DFT results

- orthorhombic ZrNb3MoN5 [Imm2]: PET-OMat-S (machine-learned potential) (remark: without LO-TO splitting) ω_max(Γ) 594 cm⁻¹
- tetragonal Cu12In3Sn [P4/mmm]: DFT-PBEsol (remark: without LO-TO splitting) ω_max(Γ) 212 cm⁻¹
- tetragonal Co2NbGe2 [I4/mmm]: DFT-PBEsol (remark: without LO-TO splitting) ω_max(Γ) 354 cm⁻¹
- triclinic C4H5N3O2 [P1], at a pressure of 4.5 GPa: r²SCAN+D3(BJ) (remark: without LO-TO splitting) ω_max(Γ) 3272 cm⁻¹
- hexagonal InCuSc2O4 [P-6m2]: MACE-MPA-0 (machine-learned potential) (remark: without LO-TO splitting) ω_max(Γ) 697 cm⁻¹
- tetragonal Ti3NbCu2 [P4/mmm]: PET-MAD-S 1.6 (machine-learned potential) (remark: without LO-TO splitting) ω_max(Γ) 277 cm⁻¹
- tetragonal Au4Cu4Ge [I4/mmm]: MACE-MPA-0 (machine-learned potential) (remark: without LO-TO splitting) ω_max(Γ) 166 cm⁻¹
- tetragonal Nb5Zn [P4/mmm]: MACE-MPA-0 (machine-learned potential) (remark: without LO-TO splitting) ω_max(Γ) 192 cm⁻¹